Computed values

| Crystal | Case | Theory | Remark | Energy of the transition state relative to the gas-phase reactant [eV] |
|---|---|---|---|---|
| reaction MoO2(acac)2* → MoO2(CH3C(O)CC(CH3)O)(acac)* + H* on Mo(110) precovered with 24.0 B per nm² | 1.75 nm² cell, acac: acetylacetonate | r2SCAN+rVV10//rev-vdW-DF2 | the same calculation in rev-vdW-DF2 missed its lab check on clean surfaces' barriers; the barrier may be too high, as the path starts above the reactants' lowest state; the search may have missed a lower arrangement of the layer | -1.22 |
| reaction IrCp(CO)2* → Ir(cyclo[CCHCHCHCH])(CO)2* + H* on Ir(100) | - | rev-vdW-DF2 | this method missed its lab check; it probably has a faster way to split | -4.01 |
| splitting of surface-bound H2O2 into surface-bound OOH and H on the rhodium (111) surface already carrying 1.9 cyclopentadienyl ligands per square nanometer | 1.57 nm² cell | rev-vdW-DF2 | this method missed its lab check on clean surfaces' barriers; any barrier to entering the layer is left out; a reactant or product has no intact minimum; further bonds break past the saddle | -0.18 |
| surface reaction CH3CH2I_ads → CH3CHI_ads + H_ads on Ru(0001) with 5.9 × 10¹⁴ cm⁻² of preadsorbed Cl | 1.02 nm² cell | r2SCAN+rVV10//rev-vdW-DF2 | the same calculation in rev-vdW-DF2 missed its lab check on clean surfaces' barriers; the barrier may be too high, as the path starts above the reactants' lowest state; any barrier to entering the layer is left out | -0.35 |